Computed values

At the DFT-r2SCAN level, the (010) Hf2 N2 Ti1 Zr1 surface (Amm2, orthorhombic) (7.5 Å thick film) shows a mean nearest-neighbour distance of 2.155 Å, a geometric slab thickness excluding atomic radii of 6.499 Å and a minimum nearest-neighbour distance of 2.090 Å.
According to DFT-HSE06, the (11$\bar{2}$0) Sn2 Sr1 Te3 surface (P$\bar{3}$m1, trigonal) (4.5 Å thick film) has a mean nearest-neighbour distance of 2.962 Å, a geometric slab thickness excluding atomic radii of 2.215 Å and a minimum nearest-neighbour distance of 2.906 Å.
At the DFT-r2SCAN level, the (110) Bi1 Mg8 surface (I4/mmm, tetragonal) (13.7 Å thick film) shows a mean nearest-neighbour distance of 3.163 Å, a geometric slab thickness excluding atomic radii of 11.89 Å and a minimum nearest-neighbour distance of 3.136 Å.
At the DFT-r2SCAN level, the (100) Ni4 Pd4 Rh1 surface (I4/mmm, tetragonal) (7.9 Å thick film) shows a mean nearest-neighbour distance of 2.494 Å, a geometric slab thickness excluding atomic radii of 6.738 Å and a minimum nearest-neighbour distance of 2.408 Å.
At the DFT-r2SCAN level, the (010) Ge1 Mn6 V5 surface (Cmmm, orthorhombic) (18.1 Å thick film) (remark: doubtful) shows a mean nearest-neighbour distance of 2.576 Å, a geometric slab thickness excluding atomic radii of 17.20 Å and a minimum nearest-neighbour distance of 2.546 Å.
At the DFT-HSE06 level, the (110) wolframite-type scandium niobate surface (3.7 Å thick film) shows a mean nearest-neighbour distance of 1.911 Å, a geometric slab thickness excluding atomic radii of 2.313 Å and a minimum nearest-neighbour distance of 1.855 Å.
At the DFT-r2SCAN level, the (110) surface of ScZrInGa (P4mm) (8.7 Å film) shows a mean nearest-neighbour distance of 2.946 Å, a geometric slab thickness excluding atomic radii of 6.763 Å and a minimum nearest-neighbour distance of 2.857 Å.
According to DFT-r2SCAN, the (100) Ge2 Ni2 Yb1 surface (I4/mmm, tetragonal) (8.0 Å thick film) has a mean nearest-neighbour distance of 2.428 Å, a geometric slab thickness excluding atomic radii of 6.444 Å and a minimum nearest-neighbour distance of 2.289 Å.